[r2SCAN+SOC] Sr2(CN2)F2 (P-3m1), electrons: thermopower S with 1e+18 carriers/cm³ at room temperature = -433 μV K⁻¹, thermopower S with 1e+19 carriers/cm³ at room temperature = -240 μV K⁻¹, thermopower S with 1e+20 carriers/cm³ at room temperature = -84 μV K⁻¹, thermopower S with 1e+21 carriers/cm³ at room temperature = -20 μV K⁻¹
[r2SCAN+SOC] LiBa₂Si₃ (Fddd), conduction electrons (remark: The undoped crystal's own electrons and holes change the coefficient by 10 μV/K or more up to 10¹⁸ per cm³ at 300 K, up to 10²⁰ at 600 K and up to 10²⁰ at 900 K, and the second set's often at heavier doping and lower temperature too. Those values hang on the gap, and on giving electrons and holes the same relaxation time. r2SCAN usually makes a gap too narrow. HSE06 gives these bands a gap of 0.35 eV): thermopower S with 1e+18 carriers/cm³ at room temperature = -389 μV K⁻¹, thermopower S with 1e+19 carriers/cm³ at room temperature = -373 μV K⁻¹, thermopower S with 1e+20 carriers/cm³ at room temperature = -195 μV K⁻¹, thermopower S with 1e+21 carriers/cm³ at room temperature = -60 μV K⁻¹
[r2SCAN+SOC] InGa₂F₉ (P321), conduction electrons: thermopower S with 1e+18 carriers/cm³ at room temperature = -410 μV K⁻¹, thermopower S with 1e+19 carriers/cm³ at room temperature = -219 μV K⁻¹, thermopower S with 1e+20 carriers/cm³ at room temperature = -71 μV K⁻¹
[r2SCAN+SOC] Sr(BH4)2 (Pbcn), holes: thermopower S with 1e+18 carriers/cm³ at room temperature = 560 μV K⁻¹, thermopower S with 1e+19 carriers/cm³ at room temperature = 364 μV K⁻¹, thermopower S with 1e+20 carriers/cm³ at room temperature = 190 μV K⁻¹, thermopower S with 1e+21 carriers/cm³ at room temperature = 91 μV K⁻¹
[r2SCAN+SOC] Cs₂Te (Pnma), p-type carriers: thermopower S with 1e+18 carriers/cm³ at room temperature = 595 μV K⁻¹, thermopower S with 1e+19 carriers/cm³ at room temperature = 399 μV K⁻¹, thermopower S with 1e+20 carriers/cm³ at room temperature = 218 μV K⁻¹, thermopower S with 1e+21 carriers/cm³ at room temperature = 78 μV K⁻¹
[r2SCAN+SOC] KSeO₂F (P2₁/m), p-type carriers: thermopower S with 1e+18 carriers/cm³ at room temperature = 702 μV K⁻¹, thermopower S with 1e+19 carriers/cm³ at room temperature = 504 μV K⁻¹, thermopower S with 1e+20 carriers/cm³ at room temperature = 307 μV K⁻¹, thermopower S with 1e+21 carriers/cm³ at room temperature = 127 μV K⁻¹
[r2SCAN+SOC] Bi₂MgTe₄ (R3̄m), p-type carriers (remark: The undoped crystal's own electrons and holes change the coefficient by 10 μV/K or more up to 10¹⁸ per cm³ at 300 K, up to 10¹⁹ at 600 K and up to 10²⁰ at 900 K, and the second set's often at heavier doping and lower temperature too. Those values, of which some even have their sign reversed, hang on the gap, and on giving electrons and holes the same relaxation time. r2SCAN usually makes a gap too narrow. HSE06 gives these bands a gap of 0.16 eV): thermopower S with 1e+18 carriers/cm³ at room temperature = 191 μV K⁻¹, thermopower S with 1e+19 carriers/cm³ at room temperature = 154 μV K⁻¹, thermopower S with 1e+20 carriers/cm³ at room temperature = 82 μV K⁻¹, thermopower S with 1e+21 carriers/cm³ at room temperature = 52 μV K⁻¹
[r2SCAN+SOC] YN (P6₃/mmc), p-type carriers: thermopower S with 1e+18 carriers/cm³ at room temperature = 423 μV K⁻¹, thermopower S with 1e+19 carriers/cm³ at room temperature = 231 μV K⁻¹, thermopower S with 1e+20 carriers/cm³ at room temperature = 81 μV K⁻¹, thermopower S with 1e+21 carriers/cm³ at room temperature = 39 μV K⁻¹
[r2SCAN+SOC] Rb₃PtH₅ (P4/mbm), p-type carriers: thermopower S with 1e+18 carriers/cm³ at room temperature = 512 μV K⁻¹, thermopower S with 1e+19 carriers/cm³ at room temperature = 316 μV K⁻¹, thermopower S with 1e+20 carriers/cm³ at room temperature = 138 μV K⁻¹, thermopower S with 1e+21 carriers/cm³ at room temperature = 23 μV K⁻¹
[HSE06+SOC] CuSiAsS (R3m), holes: thermopower S with 1e+18 carriers/cm³ at room temperature = 515 μV K⁻¹, thermopower S with 1e+19 carriers/cm³ at room temperature = 318 μV K⁻¹, thermopower S with 1e+20 carriers/cm³ at room temperature = 139 μV K⁻¹, thermopower S with 1e+21 carriers/cm³ at room temperature = 35 μV K⁻¹
[r2SCAN+SOC] MgSiF₆ (R3̄), conduction electrons: thermopower S with 1e+18 carriers/cm³ at room temperature = -420 μV K⁻¹, thermopower S with 1e+19 carriers/cm³ at room temperature = -228 μV K⁻¹, thermopower S with 1e+20 carriers/cm³ at room temperature = -76 μV K⁻¹
[HSE06+SOC] Ba₂ScInS₅ (Cmc2₁), p-type carriers: thermopower S with 1e+18 carriers/cm³ at room temperature = 567 μV K⁻¹, thermopower S with 1e+19 carriers/cm³ at room temperature = 371 μV K⁻¹, thermopower S with 1e+20 carriers/cm³ at room temperature = 193 μV K⁻¹, thermopower S with 1e+21 carriers/cm³ at room temperature = 68 μV K⁻¹
[HSE06+SOC] Zn2OS (I-42d), holes: thermopower S with 1e+18 carriers/cm³ at room temperature = 562 μV K⁻¹, thermopower S with 1e+19 carriers/cm³ at room temperature = 367 μV K⁻¹, thermopower S with 1e+20 carriers/cm³ at room temperature = 192 μV K⁻¹, thermopower S with 1e+21 carriers/cm³ at room temperature = 84 μV K⁻¹
[HSE06+SOC] 2H-MoS₂ (P6₃/mmc), p-type carriers: thermopower S with 1e+18 carriers/cm³ at room temperature = 442 μV K⁻¹, thermopower S with 1e+19 carriers/cm³ at room temperature = 248 μV K⁻¹, thermopower S with 1e+20 carriers/cm³ at room temperature = 91 μV K⁻¹, thermopower S with 1e+21 carriers/cm³ at room temperature = 21 μV K⁻¹
[r2SCAN+SOC] ZrNb₃O₆ (R3̄), conduction electrons (remark: The undoped crystal's own electrons and holes change the coefficient by 10 μV/K or more up to 10¹⁸ per cm³ at 900 K, and the second set's often at heavier doping and lower temperature too. Those values hang on the gap, and on giving electrons and holes the same relaxation time. r2SCAN usually makes a gap too narrow. HSE06 gives these bands a gap of 1.93 eV): thermopower S with 1e+18 carriers/cm³ at room temperature = -733 μV K⁻¹, thermopower S with 1e+19 carriers/cm³ at room temperature = -535 μV K⁻¹, thermopower S with 1e+20 carriers/cm³ at room temperature = -336 μV K⁻¹, thermopower S with 1e+21 carriers/cm³ at room temperature = -136 μV K⁻¹
[HSE06+SOC] rhombohedral LaAlO₃, conduction electrons: thermopower S with 1e+18 carriers/cm³ at room temperature = -481 μV K⁻¹, thermopower S with 1e+19 carriers/cm³ at room temperature = -287 μV K⁻¹, thermopower S with 1e+20 carriers/cm³ at room temperature = -115 μV K⁻¹, thermopower S with 1e+21 carriers/cm³ at room temperature = -26 μV K⁻¹